First-principles data

crystal; system; theory; remark; result
perovskite (SrZrO3)_8 containing 1 substitutional Ce at Zr positions; fully relaxed, space group P-1; r2SCAN+rVV10; not checked against measurements; "effective coordination number of Zr 6; max. Zr displacement from ideal site 0.00 Å; mean cerium–ligand distance 2.213 Å; minimum first-shell bond length R_min of Ce 2.211 Å; effective coordination number of Ce 6; max. Ce displacement from ideal site 0.00 Å"
(110)-oriented CaTiO3/CaZrO3 perovskite superlattice; (m, n) = (1, 1) cation layers, stress σ = 0, space group P21/c; r2SCAN+rVV10; not checked against measurements; "effective coordination number of Zr 6; max. Zr displacement from ideal site 0.03 Å; mean titanium–ligand distance 1.932 Å; minimum first-shell bond length R_min of Ti 1.812 Å; effective coordination number of Ti 5.1; max. Ti displacement from ideal site 0.14 Å"